Q: What does PW91 give for Ru3 Si2 V1 Zr3 (space group P-62m) (remark: doubtful: it includes the strain energy of another functional's geometry)?
A: The energy of mixing from ZrRuSi and ZrRuV in the P-62m structure is -35.87 meV/atom.

Task: estimate the PET-MAD-S 1.6 (machine-learned potential) result for Ru3 Si1 V2 Zr3 (space group P-6) (remark: doubtful: the cell and its end members may not have kept one structure).
Answer: energy of mixing from ZrRuSi and ZrRuV in the P-62m structure 11.96 meV/atom